Crystal	Symmetry	System	Theory	Defect formation energy [eV]
orthorhombic TaFeAs	Pnma	neutral missing Ta atom (VTa), 24-atom supercell, elemental reference states	r²SCAN	1.10